First-principles data

gas-phase proton-transfer reaction In(CH3)Cl2 + HCl → InCl3 + CH4; ωB97X-D3(BJ); distance between the newly bonded In and Cl atoms in the first product: 2.28 Å; In-Cl Mayer BO (bond formed, product 1): 1.06; Hirshfeld atomic charge of indium in product 1: 0.67 e; length of the newly formed H–C bond in the second product: 1.10 Å; Mayer bond order (MBO) of the newly formed H–C bond in the second product: 1.00